Within r2SCAN, AlLi2Pd in F-43m is found to have an electronic DOS at the Fermi energy of 0.35 per eV per atom.
Cd2H2O6S in C2/c was studied in r2SCAN, where its distance to the convex hull equals 0.0 meV atom⁻¹, its E_coh equals 3.83 eV atom⁻¹ and its D_calc equals 4.52 g/cc. Measurements on it find a density of 4.56 g/cm³ (β).
Co7(TeO3)4Br6 in C2/c was studied in r2SCAN+U, where its volume equals 18.8 Å3/atom.
Al5RhRu4 in P4/mmm was studied in r2SCAN, where its shortest Ru–Al distance equals 2.56 Å and its shortest Rh–Al distance equals 2.60 Å.
Within r2SCAN+rVV10, Te4VZr in C2/m is found to have a ΔH_f of -0.72 eV atom⁻¹.
t-hafnium oxide was studied in r2SCAN, where its bulk modulus B_0 equals 201 GPa. As measured, HfO2 (PbCl2 type, Pnma) has a bulk modulus of 340 GPa.
Within r2SCAN+rVV10, Er2Rb2S6Zr in C2/m is found to have an electron m* (∥ b) of 0.48 m0, an electron effective mass m* parallel to the reciprocal axis a* of 0.82 m0 and an electron mass parallel to the c-axis of 1.7 m0.
AuCu3Sb4Sr2 in P-4m2 was studied in r2SCAN, where its unscreened Drude plasma energy equals 4.46 eV, its lowest of the three principal unscreened plasma energies equals 2.55 eV, its energy of the lowest-lying plasmon equals 13.20 eV, its solar absorptance at zero transmittance equals 48 %, its T_lum (film thickness 10 nm) equals 29 % and its spectral extent of optical hyperbolicity equals 0.37 eV.